Simulation summary

- intermetallic Y2Cu12Al5 (R-3m): r²SCAN real part of the dielectric constant at a wavelength of 633 nm -11, imaginary part of the dielectric function at 633 nm 12
- intermetallic Y3Rh8Bi (R3m): r²SCAN real part of the dielectric constant at a wavelength of 633 nm -9.5, imaginary part of the dielectric function at 633 nm 24
- Ru4PdGa5 (P4/mmm): r²SCAN real part of the dielectric constant at a wavelength of 633 nm 2.4, imaginary part of the dielectric function at 633 nm 9.0
- intermetallic LaZn2Ga2 (I4/mmm): r²SCAN real part of the dielectric constant at a wavelength of 633 nm 3.7, imaginary part of the dielectric function at 633 nm 23
- η2-CuAl (C2/m): r²SCAN real part of the dielectric constant at a wavelength of 633 nm 3.1, imaginary part of the dielectric function at 633 nm 19
- Mg2NiRhGe2 (Ibam): r²SCAN real part of the dielectric constant at a wavelength of 633 nm -1.1, imaginary part of the dielectric function at 633 nm 13
- lanthanum gold gallium germanide (La3AuGa3Ge2) (P-62m): r²SCAN real part of the dielectric constant at a wavelength of 633 nm 1.6, imaginary part of the dielectric function at 633 nm 28
- Sr3Ni4Cu4 (I-43m): r²SCAN real part of the dielectric constant at a wavelength of 633 nm -4.9, imaginary part of the dielectric function at 633 nm 16
- Tl2Ag2F7 (Cmmm): r²SCAN real part of the dielectric constant at a wavelength of 633 nm 2.9, imaginary part of the dielectric function at 633 nm 2.0
- samarium manganese silicide (SmMnSi) (P4/nmm): r²SCAN real part of the dielectric constant at a wavelength of 633 nm 6.2, imaginary part of the dielectric function at 633 nm 21
- intermetallic MoPt (Pmma): r²SCAN real part of the dielectric constant at a wavelength of 633 nm 8.4, imaginary part of the dielectric function at 633 nm 30
- Ba2SrMg3 (P4/mmm): r²SCAN real part of the dielectric constant at a wavelength of 633 nm -2.8, imaginary part of the dielectric function at 633 nm 12